## MgFePt$_{2}$ [P4/mmm], (001) biaxial strain, ε$_{∥}$ = +1%, ε$_{⊥}$ = 0
LDA results
electronic density of states near the Fermi level (within about 0.2 eV): 0.553 states/eV per atom
Fermi velocity averaged over the Fermi surface: 4.690 10⁵ m/s
near-E$_{F}$ spin polarization: -48.62 %
largest local magnetic moment (spin contribution): 2.986 μ_B

## YAgSe$_{2}$ [C2/m]
r2SCAN results
low-frequency dielectric constant: 13.5

## V$_{2}$S [P4/nmm]
r2SCAN+D3(BJ) results
ρ: 5.370 g/cm3
average nearest-neighbor distance: 2.396 Å
a-axis lattice constant: 3.063 Å
length of lattice vector c: 8.829 Å
average nearest-neighbor distance at the 9-coordinate S site: 2.684 Å

## Au$_{5}$Ni [P4/mmm]
PBEsol results
electronic density of states near the Fermi level (within about 0.2 eV): 0.457 states/eV per atom
Voigt–Reuss–Hill shear modulus: 30.70 GPa
Young's modulus (Voigt–Reuss–Hill average): 87.15 GPa
elastic modulus C$_{11}$: 213.3 GPa
elastic modulus C$_{12}$: 156.0 GPa
elastic modulus C$_{13}$: 172.7 GPa

## YAsO$_{2}$S [P3m1]
HSE06 results
ρ: 4.870 g/cm3
average nearest-neighbor distance: 2.182 Å
a-axis lattice constant: 3.746 Å
length of lattice vector c: 6.396 Å
average nearest-neighbor distance at the 4-coordinate As site: 2.108 Å

## ReRh$_{2}$ [Immm]
HISS results
theoretical band gap: 0.00 eV

## SrLaAu$_{2}$P$_{2}$ [P$\bar{3}$m1]
vdW-DF-cx results
lowest ω$_{opt}$(Γ) (< 0 if imaginary): 70.63 cm⁻¹

## AlSbSiSe [P3m1]
SCAN+rVV10 results
theoretical smallest direct gap: 1.460 eV

## MgCu2SiTe4 [I-4, #82]
PBE0+SOC results
V/N: 28.1 Å³/atom

## ScMnAsO [P4/nmm], +0.5% biaxial strain parallel to (001)
HSE06 results
theoretical band gap: 0.00 eV

## Li$_{2}$ScGaTe$_{4}$ [I$\bar{4}$]
DD-r2SCANH results
theoretical band gap: 2.64 eV

## MgGeTeO$_{6}$ [P312]
PBEsol results
remark: without LO-TO splitting
maximum zone-center phonon frequency (no LO-TO splitting): 685 cm⁻¹

## Ca$_{4}$Pt$_{2}$FeNiN$_{2}$ [I4/mmm], -0.8% biaxial strain parallel to (001)
r2SCAN+rVV10 results
net spin moment: 0.23 μ_B/atom

## B2 IrAl, +0.75% biaxial strain parallel to (110)
HSE06 results
lowest ω$_{opt}$(Γ) (< 0 if imaginary): 275.4 cm⁻¹

## HfNb [Fd$\bar{3}$m]
PET-OMat-S (machine-learned potential) results
V/N: 20.1 Å³/atom

## In5As4Sb [R3m]
sX-LDA results
theoretical band gap: 0.00 eV